Calculated properties

compound; case; functional; total spin magnetic moment of the cell [μB]; highest spin moment of any atom [μB]
clinopyroxene magnesium metagermanate; Au atom occupying a Mg lattice site (site 1 of 2), sublattice concentration 1/8; LDA; 1; 0.513